compound & space group & system & theory & remark & result \\
\hline
fcc aluminum(0 0 1) surface & - & 4.0 Å thin film & SCAN & doubtful: the k-mesh, or the interpolation on it, may be too coarse & electronic density of states near the Fermi level (within about 0.2 eV) 0.399 states/eV per atom \\
rhombohedral Fe2O3 (iron(III) oxide) & #167 & (0001) facet, 4.4 Å thin film & DFT-PBEsol & doubtful & electronic density of states near the Fermi level (within about 0.2 eV) 0.787 states/eV per atom; spin polarization near the Fermi level 29.27 %; largest local spin magnetic moment μ_spin 2.781 μ_B \\
orthorhombic CuSn4 & #68 & - & DFT (r2SCAN) & - & electronic density of states near the Fermi level (within about 0.2 eV) 0.399 states/eV per atom \\
tetragonal Zr2N(0 0 1) surface & #136 & 4.9 Å thin film & r²SCAN+rVV10 & - & electronic density of states near the Fermi level (within about 0.2 eV) 0.904 states/eV per atom \\
hcp ruthenium(11-20) surface & #194 & 8.2 Å thin film & DFT-PBEsol & - & electronic density of states near the Fermi level (within about 0.2 eV) 1.482 states/eV per atom \\
trigonal PtNiTe2(10-10) surface & #164 & 7.2 Å thin film & DFT-PBE & - & electronic density of states near the Fermi level (within about 0.2 eV) 0.578 states/eV per atom \\
orthorhombic InSb (indium antimonide) & #59 & (0 1 0) facet, 6.1 Å thin film & DFT-PBE & - & electronic density of states near the Fermi level (within about 0.2 eV) 0.689 states/eV per atom \\
orthorhombic HfTa2NbO8(0 1 0) surface & #44 & 3.5 Å thin film & DFT (r2SCAN) & - & electronic density of states near the Fermi level (within about 0.2 eV) 0.358 states/eV per atom \\
1T-TiSe2 & P-3m1 & - & LDA (VWN) & - & electronic density of states near the Fermi level (within about 0.2 eV) 0.345 states/eV per atom; mean carrier speed at the Fermi energy 3.642 10⁵ m/s \\
HfC & - & (001) film, about 12 Å thick & DFT-PBEsol & - & electronic density of states near the Fermi level (within about 0.2 eV) 0.148 states/eV per atom \\
Ti2CuAl3 & Cm & (010) surface, 7.7 Å film & DFT-PBE & - & electronic density of states near the Fermi level (within about 0.2 eV) 0.985 states/eV per atom \\
MnP-type platinum silicide(0 1 0) surface & - & 3.6 Å thin film & DFT-PBE & - & electronic density of states near the Fermi level (within about 0.2 eV) 0.599 states/eV per atom \\
tetragonal WGeSi & #107 & - & MS2 & - & electronic density of states near the Fermi level (within about 0.2 eV) 0.153 states/eV per atom; mean carrier speed at the Fermi energy 5.033 10⁵ m/s \\
trigonal NiCuSb2(11-20) surface & #164 & 8.1 Å thin film & DFT (LDA) & - & electronic density of states near the Fermi level (within about 0.2 eV) 0.435 states/eV per atom \\
rhombohedral Nb2WMo2 & #166 & - & DFT (r2SCAN) & - & electronic density of states near the Fermi level (within about 0.2 eV) 0.494 states/eV per atom \\
monoclinic TiSnS4 & #10 & - & DFT (LDA) & - & electronic density of states near the Fermi level (within about 0.2 eV) 0.189 states/eV per atom \\
hcp palladium(0001) surface & - & 9.1 Å thin film & DFT-PBEsol & - & electronic density of states near the Fermi level (within about 0.2 eV) 2.244 states/eV per atom \\
rhombohedral InGaPSb & #160 & - & DFT-PBEsol & - & electronic density of states near the Fermi level (within about 0.2 eV) 0.149 states/eV per atom \\
monoclinic Cr3Te4(0 0 1) surface & #12 & 6.1 Å thin film & DFT-PBE & - & electronic density of states near the Fermi level (within about 0.2 eV) 0.828 states/eV per atom; spin polarization near the Fermi level 12.79 %; largest local spin magnetic moment μ_spin 2.822 μ_B \\
orthorhombic NiGe & Pnma & (001) surface, 11.5 Å film & r²SCAN+rVV10 & - & electronic density of states near the Fermi level (within about 0.2 eV) 0.425 states/eV per atom \\
gamma-TiCu & P4/nmm & - & DFT (LDA) & - & electronic density of states near the Fermi level (within about 0.2 eV) 0.626 states/eV per atom; mean carrier speed at the Fermi energy 3.861 10⁵ m/s \\
ZrTiSiGe & P21/m & (010) surface, 7.4 Å film & DFT-PBE & - & electronic density of states near the Fermi level (within about 0.2 eV) 0.634 states/eV per atom \\
orthorhombic RuMnO4(0 1 0) surface & #65 & 9.6 Å thin film & DFT-PBE & doubtful: the cells may be in different spin or electronic states, so their differences needn't come from the stated change & electronic density of states near the Fermi level (within about 0.2 eV) 0.593 states/eV per atom; spin polarization near the Fermi level 16.07 % \\
monoclinic Ti3MoSi2C6(1 0 0) surface & #5 & 4.8 Å thin film & r²SCAN+D3(BJ)-ATM & - & electronic density of states near the Fermi level (within about 0.2 eV) 0.268 states/eV per atom \\